Within r2SCAN+D3(BJ), ZrTiS4 (space group P2/m) is found to have a volume of 21 Å³/atom.
Ac2CrAlO6 (space group P4/mmm) was studied in HSE06 hybrid DFT (remark: not the ground state), where its lattice constant a equals 5.489 Å, its lattice constant c equals 3.901 Å, its density equals 8.885 g/cm³ and its mean distance to the nearest neighbour equals 2.086 Å.
Nb2ZrS4Te2 (space group P-3m1) was studied in r2SCAN+rVV10, where its formation energy equals -1.2 eV/atom.
Within RPA@r2SCAN, Sc2MgGeO5 (space group P3m1) is found to have a formation energy of -2.8 eV/atom.
Within PBEsol+SOC, Mg2Mn2S3Te (space group R3m) is found to have a largest spin moment on one atom of 4.323 μB and a largest orbital moment on one atom, in size of 0.009 μB.
Within r2SCAN meta-GGA, Zr4GaSiC2 (space group P-6m2) (+2.4% equibiaxial strain in (10-10)) is found to have a calculated band gap of 0.0 eV.
UWN4 (space group P4/mmm) (+1% equibiaxial strain in (001)) was studied in SevenNet-l3i5 (machine-learned potential), where its volume equals 11 Å³/atom.
Within DFT (PBEsol), NbSb6O12 (space group R-3) is found to have a density of states within about 0.4 eV of the Fermi level of 0.336 states/eV per atom.
VMn2GaO6 (space group R3) (+1.6% equibiaxial strain in (0001)) was studied in DFT (PBEsol), where its volume equals 10 Å³/atom.
Ta2WNbSe8 (space group P-6m2) was studied in vdW-DF3-opt1, where its density of states within about 0.4 eV of the Fermi level equals 0.555 states/eV per atom.
Within MACE-MPA-0 (machine-learned potential), Ag2CuSiTe4 (space group I-42m) is found to have a shear modulus (Hill average) of 12.11 GPa, a Young's modulus (Hill average) of 33.02 GPa, an elastic constant C11 of 48.41 GPa, an elastic constant C12 of 33.22 GPa, an elastic constant C13 of 36.55 GPa and an elastic constant C33 of 55.96 GPa.
Ta3SnGe5 (space group C2) was studied in r2SCAN+D3(BJ)-ATM, where its density of states within about 0.2 eV of the Fermi level equals 0.355 states/eV per atom.
Within HSE06 hybrid DFT, MnCrP2 (space group P6_3/mmc) (remark: doubtful) is found to have a bulk modulus of 88 GPa.
Within DFT (PBEsol), MgHg3SeTe3 (space group P3m1) is found to have an elastic constant C44 of 10.27 GPa, a Poisson's ratio (Hill average) of 0.366, a longitudinal speed of sound in a polycrystal of 2.907 km/s, a transverse speed of sound in a polycrystal of 1.338 km/s and an elastic Debye temperature of 140.0 K.
Within DFT (PBEsol), Mg2Y3Sn (space group P-3m1) (+1.2% biaxial strain in the (0001) plane) is found to have a calculated band gap of 0.0 eV.
Within DFT (PBEsol), Au2Ag6Bi (space group Immm) is found to have a volume of 18 Å³/atom.
Tl2MnSiTe4 (space group I-42m) was studied in MS-B86bl, where its largest spin moment on one atom equals 4.370 μB.
MnFe9CoPt (space group I4/mmm) (I4/mmm order with 0% unlike pairs) was studied in r2SCAN meta-GGA, where its net magnetic moment equals 2.5 μB/atom.
Within DFT-LDA, Ag5Si (space group Amm2) (+3% strain along the [100] axis, no transverse cell relaxation) is found to have a density of states within about 0.2 eV of the Fermi level of 0.309 states/eV per atom.
CaLa2MnO6 (space group R-3) was studied in DD-RSH-CAM, where its calculated band gap equals 5.0 eV.
Within TPSSh, MgTl2Se4 (space group P-42m) is found to have a calculated band gap of 0.9 eV.
In6AlPSb6 (space group Imm2) (constrained to the Ga6AlPSb6 lattice) was studied in HSE06 hybrid DFT, where its calculated band gap equals 0.5 eV.
Within DFT (PBEsol), CuTlSeS (space group P-4) is found to have a formation energy of -0.2 eV/atom.
Within r2SCAN meta-GGA, Hf4N (space group Cmce) is found to have a density of states within about 0.2 eV of the Fermi level of 0.499 states/eV per atom.
Within r2SCAN meta-GGA, Li3ScAs2 (space group P-3m1) is found to have a density of states within about 0.2 eV of the Fermi level of 0.029 states/eV per atom.
Within r2SCAN meta-GGA, Rb2CdGeTe4 (space group I-42m) is found to have a volume of 36 Å³/atom.
Co7CuN2 (space group P4/mmm) was studied in HSE12s, where its calculated band gap equals 0.0 eV.
SrRuFeO6 (space group P-31c) (-4.5% equibiaxial strain in (0001)) was studied in mBEEF, where its net magnetic moment equals 0.7 μB/atom.
Within LAK, TiRu2MoN4 (space group P-3m1) (P = 12 GPa) is found to have a density of states within about 0.2 eV of the Fermi level of 0.794 states/eV per atom.
Within vdW-DF2, RuFe3Ga4 (space group P4/mmm) is found to have a net magnetic moment of 0.3 μB/atom.
Within HSE06 hybrid DFT, Sn3Si3C4Ge2 (space group Pmm2) (remark: doubtful: it includes the strain energy of another functional's geometry) is found to have a formation energy of 0.3 eV/atom.
Within r2SCAN+rVV10, PdCrSe4 (space group P2/m) is found to have a density of states within about 0.2 eV of the Fermi level of 0.385 states/eV per atom, a spin polarisation near the Fermi level of 26.42 % and a largest spin moment on one atom of 2.959 μB.